Calculated properties

HfZrN2 in P-3m1 by SevenNet-0 (machine-learned potential) -> lowest zone-center optical phonon frequency (negative if imaginary) 83.63 cm-1
orthorhombic FeNi$_{4}$ in Immm, #71, +3% equibiaxial strain in (100), other strain components zero by r²SCAN -> lowest zone-center optical phonon frequency (negative if imaginary) 113.9 cm-1
B27 titanium monosilicide, +1.6% biaxial strain parallel to (100) by GGA-PBEsol -> lowest zone-center optical phonon frequency (negative if imaginary) 166.8 cm-1
tetragonal ScZr$_{2}$Al in P4/mmm, #123 by optPBE-vdW -> lowest zone-center optical phonon frequency (negative if imaginary) 160.6 cm-1
K2NiF4-type calcium orthosilicate, +2% equibiaxial strain in (100), other strain components zero by r²SCAN -> lowest zone-center optical phonon frequency (negative if imaginary) 184.9 cm-1, mean electronic dielectric constant ε$_{∞}$ 3.494, n$_{∞}$ (orientational average) 1.869; vs expt.: unstrained Ca2SiO4 (β (larnite), P21/c): refractive index 1.715 (at 589 nm)
PdIn2 in I4/mcm, +1.6% biaxial strain in the (100) plane, other dimensions held by GGA-PBEsol -> lowest zone-center optical phonon frequency (negative if imaginary) 73.94 cm-1
orthorhombic copper metagermanate, uniaxial strain ∥ [010]: -0.5% by HSE06+D3(BJ) (remark: not the ground state) -> lowest zone-center optical phonon frequency (negative if imaginary) 55.77 cm-1
B19 WIr, +1.6% biaxial strain parallel to (001) by HSE -> lowest zone-center optical phonon frequency (negative if imaginary) 36.83 cm-1